Ni2Al3 (P-3m1), B trapped at a vacancy of Ni, B next to 8 Al and 3 Ni
functional: r²SCAN
nearest B–Al separation: 2.37 Å
nearest B–Ni separation: 2.61 Å
d(B–V_Ni) with the vacancy at the nearest ideal Ni site: 0.07 Å

V2AlC (P63/mmc), interstitial B, most stable site, B next to 3 Al and 3 V
functional: r²SCAN
nearest B–Al separation: 2.05 Å
nearest B–V separation: 2.41 Å
separation of the boron atom from the closest ideal B-neighboring aluminum lattice site: 1.69 Å